Calculated properties

Formula & System & Method & Remark & Quadrupole interaction constant C_Q of the ⁷¹Ga nucleus [MHz] & Electric-field-gradient (EFG) asymmetry η \\
\hline
a-InGaZnO$_{4}$ (cooling rate 270 K/ps) & Ga atom (neighbours O at 1.86, 1.91, 1.96 and 2.01 Å; H at 1.71 Å; nearest metal Ga at 3.01 Å; 1.71 Å from the defect) at an O vacancy holding one H (charge +1; as H on metal; the missing O was bonded to 2 In and 2 Ga; nearest metals Ga at 1.8 Å, In at 2.1 Å, Ga at 2.3 Å, In at 2.5 Å and In at 3.6 Å) & DFT (r2SCAN) & such values missed their lab check; a learned potential made the glass & 14.8 & 0.73 \\